Simulation summary

| crystal | symmetry | method | ΔH_mix relative to ZrCl4 (P2/c) and ZrBr4 (P2/c) [meV per atom] |
|---|---|---|---|
| Br3ClZr | P1 | PBE+D3(BJ) | 2.231 |